We ran r²SCAN-D4//ωB97X-D3(BJ) on gaseous Mo(C2H4)(CO)5 (name: pentacarbonyl(ethylene)molybdenum) (remark: not checked against measurements) and found that its vertical ionization potential is 8.20 eV, its AIE is 8.03 eV, its AEA to a weakly bound anionic complex of fragments is 1.03 eV and its vertical detachment energy of the anion (weakly bound fragments) is 2.21 eV.

We ran RPBE-D3//r²SCAN+rVV10 on SiH2Cl2 adsorbed on bare anatase TiO2(101) (coverage 0.86 per nm², intact) (remark: not checked against measurements; at best metastable, as a reacted form is lower in r2SCAN+rVV10) and found that its electronic adsorption energy ΔE_ads, exothermic negative is -0.56 eV.

When the gas-phase dissociative ionization e⁻ + GeMe(NH2) → Ge(NH2) + CH3⁺ + 2 e⁻ is calculated with ωB97M-V//ωB97X-D3(BJ) (remark: not checked against measurements), the thermochemical threshold at 0 K is 12.48 eV.

We ran one-shot HSE06 on r²SCAN+rVV10 orbitals and geometries on a free-standing ZrO2 slab (parent phase: polar orthorhombic Pca21, orientation: (111), cation layers: 4) (polar axis c, with 1 × (F⁻ added on the positive face and O replaced by F on the negative face) per 46 Å² cell) (remark: not checked against measurements; the k-mesh can miss a band edge) and found that its ionisation potential at the positive polar surface is 8.07 eV, its ionization energy of the negative polar surface is 7.77 eV, its EA (positive polar face) is 2.61 eV, its electron affinity (EA) on the face with negative polarisation charge is 2.30 eV and its calculated band gap Eg (counting any surface states) is 5.47 eV.

When Pt in place of one Al atom 2.3 Å below the Al-terminated θ-CuAl2(001) surface is calculated with rev-vdW-DF2, the Δz of Pt from the topmost clean-surface atoms (positive outward) is -2.57 angstrom, the Pt displacement from the ideal lattice site is 0.42 angstrom, the nearest-neighbor Pt–Al distance is 2.50 angstrom, the nearest-neighbor Pt–Cu distance is 2.66 angstrom, the QTAIM charge of Pt is -2.06 e and the maximum relaxation distance of any host atom is 0.43 angstrom.

We ran ωB97M-V//ωB97X-D3(BJ) on the gas-phase dissociation CF3CF=CH2⁺ → CH2CFCF2⁺ + F (parent molecule: 2,3,3,3-tetrafluoropropene) (remark: not checked against measurements) and found that its fragmentation energy at 0 K is 2.38 eV.

When a Zn atom (bonded to 3 O; to 4 O without the defect; 2.42 Å from the defect) at an O vacancy (charge 0; the missing O was bonded to 1 Ga and 2 Zn; nearest metals Ga at 1.6 Å, Zn at 1.7 Å, Zn at 2.4 Å, Zn at 2.8 Å and Zn at 2.8 Å) in amorphous Ga-Zn oxide (Ga:Zn = 1:5) is calculated with LAK on r²SCAN geometries (remark: such values missed their lab check; a learned potential made the glass), the QCC C_Q for Zn-67 is 46.4 MHz.

When an O atom (bonded to O, and to Ru of the surface) of intact adsorbed O2 on bare (0001)-oriented ruthenium surface (coverage 0.99 per nm²) is calculated with r²SCAN+rVV10 (remark: at best metastable, as a reacted form is lower), the length of the O–O bond is 1.47 angstrom, the adsorbate–substrate bond distance d(O–Ru) is 1.95 angstrom and the height relative to the topmost heavy atom of the surface before adsorption is 1.9 angstrom.